Calculated properties

compound, system, functional, remark, lowest-energy charge state over the entire Si0.75Ge0.25 bandgap [e]
O vacancy near the interface of SiO2 on Si0.75Ge0.25(001) strained to Si, 0.4 angstroms inside the SiO2 (amorphous) from interface 1, HSE06 hybrid DFT, one site in one model; shallow levels aren't counted, 0.00